Formula  Symmetry  Method  Remark  Bulk elastic modulus [GPa]
Ba3MnO4  R-3c, rhombohedral  rigid-ion Morse (force field)  doubtful: it relaxed to a cell whose proportions differ from the given one's by over 8%  57